LDA run on Re3S4Se2 in P3m1 (remark: doubtful: it includes the strain energy of another functional's geometry) finished: ΔE_f = -0.32 eV atom⁻¹
PBEsol run on Mg2PbSnSe4 in Pmm2 finished: ΔE_f = -0.83 eV atom⁻¹
MACE-MPA-0 (machine-learned potential) run on Nb3MoRu2 in P4/mmm finished: ΔE_f = -0.20 eV atom⁻¹
SevenNet-0 (machine-learned potential) run on PbSnHgSe3 in P21/m finished: ΔE_f = -0.34 eV atom⁻¹
PBEsol run on RuIr in Pmma finished: ΔE_f = -0.05 eV atom⁻¹
SCAN run on K2PdF3Cl in Amm2 finished: ΔE_f = -2.22 eV atom⁻¹
PET-OMAD-S+D3(BJ) (machine-learned potential) run on Ba2Sr2TiGeS8 in Pm finished: ΔE_f = -1.79 eV atom⁻¹
r2SCAN run on Mg3NbAu4 in P4/mmm finished: ΔE_f = -0.46 eV atom⁻¹
PBEsol run on TiPtO4 in Immm finished: ΔE_f = -1.83 eV atom⁻¹
MACE-MPA-0 (machine-learned potential) run on VFe3 in I4/mmm finished: ΔE_f = -0.03 eV atom⁻¹
PET-OMAD-S (machine-learned potential) run on Hg3BeS4 in Amm2 finished: ΔE_f = -0.34 eV atom⁻¹
PBEsol run on ScCd2TaO6 in P4/mmm finished: ΔE_f = -2.10 eV atom⁻¹
PBEsol run on In3Ga2N3Sb2 in Imm2 finished: ΔE_f = -0.07 eV atom⁻¹
PET-OMat-S (machine-learned potential) run on Zr2VCo2Cu in P1 finished: ΔE_f = -0.21 eV atom⁻¹
PBEsol run on Mg4ScAlO7 in P63/mmc finished: ΔE_f = -2.98 eV atom⁻¹
HSE06 run on Sc2Mo2BC2 in P1 finished: ΔE_f = -0.41 eV atom⁻¹
RPA@PBEsol run on Cr3Co in Pm-3n (remark: doubtful: it includes the strain energy of another functional's geometry) finished: ΔE_f = 0.07 eV atom⁻¹
PBEsol run on MgCd2Sc6Al3 in C2/m finished: ΔE_f = -0.36 eV atom⁻¹
PBEsol run on Mn7Al2 in P-3m1 (remark: doubtful) finished: ΔE_f = -0.15 eV atom⁻¹
r2SCAN run on Sr2HfIrO6 in C2/m finished: ΔE_f = -2.74 eV atom⁻¹
MS2 run on BaW2O6 in P-31m (remark: doubtful: it includes the strain energy of another functional's geometry) finished: ΔE_f = -2.30 eV atom⁻¹
RPA@r2SCAN run on WO2 in C2/c finished: ΔE_f = -1.82 eV atom⁻¹; vs lab value: WO2 (monoclinic, P21/c): formation enthalpy -589.5 kJ/mol (298 K)
LDA run on Zn3HgSe2Te2 in Amm2 (remark: doubtful: it includes the strain energy of another functional's geometry) finished: ΔE_f = -0.39 eV atom⁻¹
PBEsol run on Sr2BiSbO6 in R-3 finished: ΔE_f = -2.15 eV atom⁻¹
r2SCAN run on RuCu4Ag4 in I4/mmm finished: ΔE_f = 0.30 eV atom⁻¹
LDA run on CsNa2AgO2 in I4/mmm finished: ΔE_f = -1.28 eV atom⁻¹
r2SCAN+D3(BJ) run on C4MnNO5 in C2/c finished: ΔE_f = -0.67 eV atom⁻¹
PET-OMAD-S (machine-learned potential) run on Cu3Sn2Sb in P4/mmm finished: ΔE_f = 0.22 eV atom⁻¹
rVV10 run on C6H8B2O4 in P-1 finished: ΔE_f = -0.78 eV atom⁻¹
r2SCAN run on CaAu2Se2 in P-3m1 finished: ΔE_f = -0.75 eV atom⁻¹
r2SCAN run on Ag5Cu3 in P2/m finished: ΔE_f = 0.08 eV atom⁻¹
MS-B86bl run on MgZrPdIn in F-43m finished: ΔE_f = -0.48 eV atom⁻¹